Simulation summary

rev-vdW-DF2 run on substitutional Al on the Si site 2.3 Å below the Mo/Si-terminated (110) surface of tetragonal MoSi2 finished: Al height above the topmost atoms of the clean surface = -2.25 Å, Al displacement from the ideal lattice site = 0.03 Å, Al–Si NN distance = 2.57 Å, Al–Mo NN distance = 2.62 Å, AIM atomic charge q_Al = 1.73 e, maximum host-atom displacement = 0.09 Å